v2-sregTM run on Hf₂TiSe₂Te₄, As dopant on a Te site (As_Te) (next to 3 Hf) in a sheet, 1 out of 12 finished: work function = 5.3 eV